First-principles data

Formula  Space group  Case  Theory  Remark  Result
CsRbLi$_4$Cl$_6$  C2/m, no. 12  (001)-plane biaxial strain: +0.5%  PBE  -  longest Rb–neighbour distance in the first coordination sphere 4.458 Å; ε$_⊥$ (normal to the (001) plane) -0.224 %
Rb$_2$PtS$_2$  Immm, no. 71  under uniaxial strain of -1.2% in the [100] direction  PBE  -  longest Rb–neighbour distance in the first coordination sphere 4.284 Å; mean transverse strain ε$_{trans}$ 0.325 %
Rb$_2$MnSe$_2$  Ibam, no. 72  -  PBE  -  longest Rb–neighbour distance in the first coordination sphere 4.153 Å
Rb$_2$S$_3$ (rubidium trisulfide)  Cmc2$_1$, no. 36  (100)-plane biaxial strain: -0.5%  PBE  -  longest Rb–neighbour distance in the first coordination sphere 3.809 Å; ε$_⊥$ (normal to the (100) plane) 0.349 %
RbAuO2  Cmcm  +0.8% biaxial strain in the (001) plane  PBEsol  -  longest Rb–neighbour distance in the first coordination sphere 3.005 Å; ε$_⊥$ (normal to the (001) plane) -0.208 %
RbNaLi$_2$Cl$_6$  Pmm2, no. 25  pressure: 1.5 GPa  PBEsol  -  longest Rb–neighbour distance in the first coordination sphere 3.469 Å; ΔV/V$_0$ -6.053 %
RbNaH2O2  Pm  +3% biaxial strain in the (001) plane  PBE  doubtful  longest Rb–neighbour distance in the first coordination sphere 3.629 Å
Tl$_5$RbCl$_5$Br  Pmmm, no. 47  -  PBE  -  longest Rb–neighbour distance in the first coordination sphere 3.349 Å
RbOH (rubidium hydroxide)  Cmcm, no. 63  (001)-plane biaxial strain: -1%  PBE  -  longest Rb–neighbour distance in the first coordination sphere 3.235 Å; ε$_⊥$ (normal to the (001) plane) 0.481 %
RbCaBr$_2$I  Pmma, no. 51  under uniaxial strain of +1.2% in the [001] direction  PBE  -  longest Rb–neighbour distance in the first coordination sphere 4.275 Å; mean transverse strain ε$_{trans}$ -0.360 %
RbKCu2O4  Amm2  -1.6% biaxial strain in the (001) plane  PBEsol  -  longest Rb–neighbour distance in the first coordination sphere 2.849 Å; ε$_⊥$ (normal to the (001) plane) 1.243 %
Cs3RbF4  Cmmm  +0.75% uniaxial strain along [100]  PBE  -  longest Rb–neighbour distance in the first coordination sphere 2.966 Å; mean transverse strain ε$_{trans}$ -0.253 %